DFT results

With r2SCAN+U, we obtain for Ba2AlV2F11 [P32] a volume of 13.9 Å³/atom.
Calculations on Hf2NiRhCu2Al2 [P-4m2] with r²SCAN yield a states at the Fermi level of 0.54 per eV per atom.
Calculations on Er3CuSiS7 [P63] with r²SCAN yield a mean Bader basin volume (Er) of 14.8 Å³, a mean Bader basin volume (Cu) of 12.5 Å³, a mean Bader basin volume (Si) of 5.3 Å³ and a mean Bader basin volume (S) of 24.7 Å³.
Calculations on VSbO2F6 [P-1] with r2SCAN+rVV10 yield a bulk modulus of 17 GPa.
With r²SCAN, we obtain for MnPd3In2 [Cmmm] an electrons per atom (filled shells, Mn 3d) of 5.4, a band centre from the Fermi level (filled shells, Mn 3d) of -3.45 eV, an electrons per atom (filled shells, Pd 4d) of 9.4, a band centre from the Fermi level (filled shells, Pd 4d) of -3.31 eV, an electrons per atom (filled shells, In 5s) of 1.0 and a band centre from the Fermi level (filled shells, In 5s) of -6.65 eV.
With r2SCAN+rVV10, we obtain for Fr3KSe2 [P-4m2] a hole mass (in the ab plane) of 2.6 m_e and a hole mass (along c) of 1.5 m_e.
With r2SCAN+rVV10, we obtain for C6H18Cl4P2Si [P21/c] a shear modulus of 6.3 GPa, a Young's modulus of 16.2 GPa, a Poisson ratio of 0.28, a density of 1.59 g/cm³, a hydrostatic bulk modulus of 11.9 GPa and a universal anisotropy index of 0.37.
With r2SCAN+U shifted to the HSE06 gap, we obtain for BaCo2F6 [P-31m] an onset of direct absorption at 1 per μm of 5.11 eV, a theoretical onset above band gap of 0.03 eV, an onset of direct absorption at 10 per μm of 8.02 eV, a direct absorption at 589 nm of 0.00 per μm and an efficiency of an ideal solar cell 0.5 μm thick by direct absorption of 0.0 %.